Computed values

Formula  Space group  System  Functional  Remark  Result
TiMoSi  Pnma  neutral N interstitial, 24-atom cell  DFT-HSE06  -  near-Fermi-level density of states (DOS, window half-width ≈ 0.4 eV) 0.393 states/eV per atom
tetragonal CaYRh2(110) surface  P4/mmm  slab thickness = 9.5 Å  DFT-PBEsol  -  near-Fermi-level density of states (DOS, window half-width ≈ 0.2 eV) 0.675 states/eV per atom
monoclinic Sc2Zr3C4  C2/m  Ta substitutional on Zr (Ta_Zr) (6-fold site), 1 in every 9 substituted  DFT-HSE06  -  near-Fermi-level density of states (DOS, window half-width ≈ 0.4 eV) 0.240 states/eV per atom
tetragonal AgSbF4  P4/mmm  -  DFT-r2SCAN  -  compression modulus 87 GPa
rhombohedral CaPd3Au2  R-3m  -  PET-OMat-S (machine-learned potential)  -  compression modulus 110 GPa
tetragonal ScMnPt2  P4/mmm  -  DFT-r2SCAN  -  length of lattice vector a 4.119 Å; c-axis length 3.742 Å
rhombohedral MgLa2NbO6(11-20) surface  R-3  slab thickness = 11.4 Å  r²SCAN+rVV10  -  conduction band minimum below the vacuum level 2.93 eV
rhombohedral IrRh4  R-3m  -  PET-OMAD-S (machine-learned potential)  -  compression modulus 295 GPa
CsH2I  Pmmn  (010) surface, 11.1 Å film  DFT (LDA)  -  IP 5.25 eV
orthorhombic Rh3Co7(010) surface  Amm2  slab thickness = 12.8 Å  DFT-PBEsol  -  specific surface energy 2.73 J/m^2
Hf2Zr4Nb2CN7  C2/m  close pair  DFT-HSE06  -  near-Fermi-level density of states (DOS, window half-width ≈ 0.4 eV) 0.302 states/eV per atom
tetragonal MoRhPt(110) surface  I4mm  slab thickness = 9.7 Å  DFT-r2SCAN  -  average nearest-neighbor distance 2.626 Å; vertical distance between the film's topmost and bottommost nuclei 7.706 Å; minimum interatomic distance 2.537 Å
orthorhombic SnGeTe2(100) surface  Fdd2  slab thickness = 15.1 Å  DFT (LDA)  -  IP 4.78 eV
tetragonal CaPd2GaGe(100) surface  P4/nmm  slab thickness = 4.2 Å  r²SCAN+rVV10+SOC  -  near-Fermi-level density of states (DOS, window half-width ≈ 0.2 eV) 0.520 states/eV per atom
trigonal Pt3NiAl5(11-20) surface  P3m1  slab thickness = 6.2 Å  DFT-r2SCAN  -  electron work function 4.60 eV
rhombohedral Co4Pd(11-20) surface  R-3m  slab thickness = 8.9 Å  DFT-HSE06  doubtful: it includes the strain energy of another functional's geometry  specific surface energy 1.44 J/m^2
alpha-PbCl2-type manganese(II) fluoride  -  -  HSEsol  not the ground state  magnetic moment 1.67 Bohr magnetons per atom
YbPdPb  P-62m  Au substituting for Pd (next to 3 Pb and 6 Yb), 16.7% Au  HSE12s  doubtful  near-Fermi-level density of states (DOS, window half-width ≈ 0.4 eV) 0.388 states/eV per atom
monoclinic TiGeO4(100) surface  C2/m  slab thickness = 14.0 Å  DFT-HSE06  -  calculated E_g^dir 3.913 eV
hexagonal Ti4RuAlN2  P-6m2  -  MS0  -  near-Fermi-level density of states (DOS, window half-width ≈ 0.4 eV) 0.518 states/eV per atom
monoclinic HfZr2Cr2N5(100) surface  C2/m  slab thickness = 10.4 Å  DFT-PBEsol  -  magnetic moment 0.48 Bohr magnetons per atom
monoclinic Pt5Ni3Ge7Si  Pm  Al substitutional on Ge (Al_Ge) (site 7 of 7), 1 in every 21 substituted  optB88-vdW  doubtful: it includes the strain energy of another functional's geometry  substitution energy -1.01 eV
rhombohedral RbNbCl6(11-20) surface  R-3m  slab thickness = 14.4 Å  DFT-PBEsol  -  calculated bandgap 2.02 eV
monoclinic Pt2Ni3Al5(110) surface  P2/m  slab thickness = 8.2 Å  DFT-r2SCAN  -  near-Fermi-level density of states (DOS, window half-width ≈ 0.2 eV) 0.508 states/eV per atom
rhombohedral Y2Rh3Si  R-3m  neutral Si vacancy defect (Vac_Si), supercell size: 24 atoms, reference: pure elements  DFT-r2SCAN  -  ΔE_f 3.54 eV
Zr2Si  I4/mcm  In substituting for Si, 1 in 8  TM  -  near-Fermi-level density of states (DOS, window half-width ≈ 0.4 eV) 0.676 states/eV per atom
Hf3GaN2  P63/mmc  -  optB88-vdW  -  E_form -1.52 eV atom⁻¹
trigonal MgPd3Cu2(10-10) surface  P-3m1  slab thickness = 14.7 Å  DFT (LDA)  -  near-Fermi-level density of states (DOS, window half-width ≈ 0.2 eV) 0.259 states/eV per atom
rhombohedral RbLi2YCl6(11-20) surface  R-3  slab thickness = 13.0 Å  DFT-r2SCAN  -  specific surface energy 0.25 J/m^2
NiTi  Pnma  (010) surface, 8.1 Å film  r²SCAN+rVV10  -  specific surface energy 2.66 J/m^2
TaRh3  -  (0001)-oriented film, ≈11 Å thick, Rh → Cu substitution at the outermost Rh sites  HSE12s  -  near-Fermi-level density of states (DOS, window half-width ≈ 0.2 eV) 0.412 states/eV per atom
tetragonal ZrTiPdIn  P4mm  neutral In vacancy defect (Vac_In), calculated in a cell of 32 atoms  DFT-r2SCAN  -  near-Fermi-level density of states (DOS, window half-width ≈ 0.4 eV) 1.087 states/eV per atom